Calculated properties

gaseous InCl2(OSiH3), name: dichloro(siloxo)indium by ωB97M-V//ωB97X-D3(BJ) → In 5s share of the extra electron's orbital in the relaxed anion 40 %, Cl 3p share of the extra electron's orbital in the relaxed anion 22 %, In 5p share of the extra electron's orbital in the relaxed anion 22 %, O 2p share of the extra electron's orbital in the relaxed anion 6 %, share of the extra electron's orbital in the relaxed anion that lies outside the free atoms' occupied shells 6 %, root-mean-square radius of the extra electron's orbital in the relaxed anion 2.1 Å
antipolar Pbca phase of ZrO₂ with In and Ta substituted on 3.12% and 3.12% of the cation sites, respectively, zero stress, one Zr₃₀InTaO₆₄ special quasirandom structure (SQS) by HSE06 on r2SCAN+rVV10 geometries (remark: not checked against measurements) → highest filled level relative to the polar Pca21 phase's (aligned at the anions) -0.12 eV, lowest empty level relative to the polar Pca21 phase's (aligned at the anions) -0.13 eV
Pt(MeCp)Me3 adsorbed on bare Si0.5Ge0.5(100), with buckled dimers (p(2×2)), undissociated, 0.82 molecules/nm² by HSE06-D3//r2SCAN+rVV10 (remark: the same calculation in r2SCAN+rVV10 missed its lab check; partly dissociated, with a bond stretched by over 18%; one random arrangement of the alloy; at best metastable, as a reacted form is lower in r2SCAN+rVV10) → adsorption energy (negative if bound) -2.13 eV
non-crystalline InGaZnO₄ formed by cooling at 3 kelvin per picosecond, Zn atom (bonded to 4 O; 3.22 Å from the defect) at an O vacancy (charge 0; the missing O was bonded to 2 In and 1 Ga; nearest metals Ga at 1.5 Å, In at 1.8 Å, In at 2.4 Å, Zn at 3.2 Å and Zn at 3.2 Å) by DFT (r2SCAN) (remark: not checked against measurements; a learned potential made the glass; with the core hole its sign may differ) → initial-state Zn 1s binding-energy shift (relative to its element's mean in the defect-free film) 0.27 eV, initial-state Zn 1s binding-energy shift (relative to the same atom without the defect) 0.02 eV
cubic NiHg₄ (space group Im-3m, #229), cell and coordinates from the r²SCAN meta-GGA by HSE06 + Boltzmann transport with a constant mean free path (remark: not checked against measurements) → transverse orbital magnetoresistance Δρ/ρ (averaged over three axes, with field times mean free path at 100 T nm) 1.9 %, transverse orbital magnetoresistance Δρ/ρ (averaged over three axes, with field times mean free path at 1000 T nm) 79 %, longitudinal orbital magnetoresistance Δρ/ρ (averaged over three axes, with field times mean free path at 100 T nm) 1.2 %, longitudinal orbital magnetoresistance Δρ/ρ (averaged over three axes, with field times mean free path at 1000 T nm) 21 %
gas-phase reaction Ge(NMe2)3(OH) → Ge(NMe2)2(OH) + NMe2 by a collision-limit estimate on ωB97M(2)//PBE0-D3(BJ) (remark: not checked against measurements) → log10 of an upper bound on the high-pressure rate constant in s⁻¹ (200 °C) -14.6, log10 of an upper bound on the high-pressure rate constant in s⁻¹ (300 °C) -8.5, log10 of an upper bound on the high-pressure rate constant in s⁻¹ (400 °C) -4.2
AlH(N(CH₃)₂)* → AlH* + N(CH₃)₂* on the Mo(110) surface by harmonic transition-state theory on optB88-vdW//rev-vdW-DF2 (remark: the same calculation in rev-vdW-DF2 missed its lab check on barriers; the barrier may be far too high, as the path may not begin at the reactant's lowest pose) → log10 of the backward rate constant in s⁻¹ (300 °C, per site at unit coverages) 7.6
gas-phase reaction e + GaH(OH)₂ → OH⁺ + GaH(OH) + 2e by r2SCAN-D4//ωB97X-D3(BJ) (remark: not checked against measurements) → thermochemical threshold energy at 0 K 17.30 eV
a-HfO₂ slab with 6.7 surface OH per nm², reaction MoO2Br2 → MoO2Br* + Br*, supercell area 1.19 nm², p_gas = 10 Pa by transition-state theory on optB88-vdW//r2SCAN+rVV10 (remark: r2SCAN+rVV10 missed its lab check on sticking probabilities; a lower path may exist; one patch of a glass that a learned potential made; other bonds change too; the product can fall back, so it assumes a further step that takes 1 s; the saddle may be that of another motion; with estimated vibrations) → log10 of the net rate per site in s⁻¹, ignoring competing reactions (150 °C) -1.9, log10 of the net rate per site in s⁻¹, ignoring competing reactions (250 °C) -1.4, log10 of the net rate per site in s⁻¹, ignoring competing reactions (350 °C) -2.1, log10 of the net rate per site in s⁻¹, ignoring competing reactions (450 °C) -3.6
reaction RuCp2* → Ru(cyclo[CCHCHCHCH])(Cp)* + H* on Al-terminated RuAl(100) by harmonic transition-state theory on r2SCAN+rVV10//rev-vdW-DF2 (remark: the same calculation in rev-vdW-DF2 missed its lab check on barriers; the barrier may be too low, as DFT didn't follow the whole path) → log10 of the forward rate constant in s⁻¹ (200 °C) 2.7, log10 of the forward rate constant in s⁻¹ (300 °C) 4.4, log10 of the forward rate constant in s⁻¹ (400 °C) 5.6, log10 of the backward rate constant in s⁻¹ (300 °C, per site at unit coverages) -6.9, log10 of the reaction probability per collision from the gas (300 °C) -6.6
WC (space group P-6m2), free-standing 1.85 nm thick (0001) film, 13 atomic layers, both faces W-terminated, 300 K, current along [11-20] by DFT (r2SCAN) (remark: not checked against measurements) → ballistic conductance per width (Fermi level shifted by -0.2 eV) 9.43 G₀/nm, ballistic conductance per width (Fermi level shifted by -0.1 eV) 8.42 G₀/nm, ballistic conductance per width (Fermi level shifted by +0.1 eV) 7.26 G₀/nm, ballistic conductance per width (Fermi level shifted by +0.2 eV) 6.58 G₀/nm
the aqueous equilibrium [Pb(H2O)6]²⁺ + C6H5O7³⁻ ⇌ [Pb(C6H5O7)(H2O)2]⁻ + 4 H2O, ligand, in any protonation state: citrate by ωB97M-V/SMD//B3LYP-D4 with no outer waters (remark: this method missed its lab check; the method's mean absolute error on like measurements is 8.1 log units) → log10 of the binding constant at 25 °C 20.3, standard Gibbs energy of reaction at 25 °C -115.8 kJ/mol
(110)-oriented MgF₂ surface, reaction Mg(NMe2)* + F* → Mg vacancy + MgF(NMe2)(g) at a top Mg atom (originally bonded to 5 F), surface unit cell of 1.58 nm² by ωB97M-V//r2SCAN+rVV10 (remark: not checked against measurements) → desorption energy of the etch product 4.96 eV
4H-SiC, silicon vacancy (VSi), 4H polytype, Si(h) site, q = -1, S = 3/2, ~C_3v by PBEsol on HSE06 geometries → net spin on all the C atoms 2.76 electrons, net spin on all the Si atoms 0.24 electrons
alpha-Ga₂O₃ (space group R-3c, #167), niobium dopant on a gallium site (NbGa) by hybrid DFT (HSE06) (remark: less sure for a partly filled d or f shell; the host's gap may be too narrow) → transition level above valence band (+2/+1) 3.76 eV, transition level below conduction band (+2/+1) 0.88 eV, transition level above valence band (+1/0) 4.61 eV, transition level below conduction band (+1/0) 0.03 eV
gaseous pivalic acid (tBuCOOH), C atom (bonded to 4 C), in the isolated-molecule limit by HSE06 ΔSCF on r2SCAN+rVV10 geometries → core-level C 1s binding energy (from the vacuum level, calibrated to one measured line) 291.39 eV, core-level C 1s binding-energy shift (relative to C bonded to 4 H in gaseous CH4) 0.55 eV
Q³ α-cristobalite SiO₂(101) surface (4.9 SiOH nm⁻²), band of the twist of CH2 bonded to two C (mixed with the rock of CH3 bonded to C; bend of CH bonded to two C and Ru; one mode per cell) at the reacting site after the step O-H* + Ru(EtCp)(dmpd) → O-Ru(EtCp)* + Hdmpd (dmpd = 2,4-dimethylpentadienyl), 1.6 nm² supercell by r2SCAN+rVV10 (remark: such values missed their lab check in r2SCAN+rVV10; the product may have lower forms) → harmonic wavenumber 1283 cm-1, harmonic wavenumber with D in place of H 979 cm-1
Al(CH3)Cl2 adsorbed on Al/Rh-terminated RhAl(110) by detailed balance with unit sticking on r2SCAN+rVV10//rev-vdW-DF2 (remark: the same calculation in rev-vdW-DF2 missed its lab check on binding energies; some starts fell apart, so it may be short-lived) → log10 of the desorption rate constant in s⁻¹ (200 °C) -4.5, log10 of the desorption rate constant in s⁻¹ (300 °C) -0.9, log10 of the desorption rate constant in s⁻¹ (400 °C) 1.7
an N dangling bond (backed by three Al) with added H near the interface of Al2O3 on Al0.25Ga0.75N(0001), 1.3 Å into the Al0.25Ga0.75N from interface 2, the N face, (000-1), of Al0.25Ga0.75N against Al2O3 by HISS (remark: one site in one model; shallow levels aren't counted; a lower structure may be missing) → stable charge across the gap of Al0.25Ga0.75N 0.00 e
single Zn adatom on Si(111), with one CH3 on each top Si atom by transition-state theory on r2SCAN+rVV10 (remark: this method missed its lab check on barriers; the prefactor is assumed, and may be tenfold off; only a scale, as the barrier is under 3 kT) → rate per path of hopping in the easiest direction (25 °C) 4.9e+12 s⁻¹, rate per path of hopping in the easiest direction (100 °C) 6.5e+12 s⁻¹, rate per path of hopping in the easiest direction (250 °C) 9.5e+12 s⁻¹, rate per path of hopping in the easiest direction (400 °C) 1.3e+13 s⁻¹
gaseous FeCl2(CO)3⁻, doublet, anion of: tricarbonyldichloroiron by ωB97X-D3(BJ) → lowest Hirshfeld spin population on one carbonyl ligand -0.07, highest Hirshfeld spin population on one carbonyl ligand -0.02
W (space group Im-3m), step along [001] on the (110) surface, unreconstructed, one layer high, from the vicinal (750) surface with terraces 13.4 Å wide by r2SCAN+rVV10 on rescaled PBEsol geometries (remark: this method missed its lab check) → step formation energy per period 1009 meV, step formation energy per length 318.4 meV/Å
a-HfO₂ on a-SiO₂, Si atom (bonded to 4 O at 1.59 to 1.71 Å; 2.3 Å from the defect's centre; 1.8 Å into the amorphous SiO2 from the interface) at interstitial H (charge +1; 2.3 Å into the amorphous SiO2 from the interface) in a stack by r2SCAN ΔSCF on HSE06 geometries (remark: atoms' shifts narrowly missed their lab check; one small model of the interface; includes a wider rearrangement of the stack; atoms move off their sites; the frozen core made Si's shifts 12% too large in test molecules) → core-level Si 2p binding-energy shift (relative to the mean line inside the amorphous SiO2 without the defect) 0.38 eV
β-phase Si₃N₄(0001) with surface group densities of 6.0 nm⁻² (NH₂) and 6.0 nm⁻² (NH), reaction N-WCl4* + NH3 → N-WCl3(NH2)* + HCl (co-reactant's ligand exchange; following N-H* + WCl5 → N-WCl4* + HCl; the grafted W is bonded to one N of the surface; one surface proton has also moved), surface cell area 1.50 nm² by HSE06-D3(BJ)//r2SCAN+rVV10 (remark: r2SCAN+rVV10 missed its lab check on barriers) → activation barrier (from the adsorbed state) 1.15 eV, transition-state energy (relative to the separated reactants) 0.23 eV, reverse barrier (from an intermediate) 0.64 eV, overall barrier (largest rise from any state to a later one, desorption included) 1.68 eV